Calculated properties

When trigonal N1 Zr6 (space group P-31m) is calculated with r²SCAN, the ΔEf is -0.6 eV/atom. When Zr15AlSi16 (space group C2) is calculated with r²SCAN, the D_calc is 5.46 g cm⁻³, the energy above the lowest-energy combination of other phases is 47 meV atom⁻¹, the atomisation energy per atom is 5.98 eV/atom and the DOS(EF) is 0.25 per eV per atom.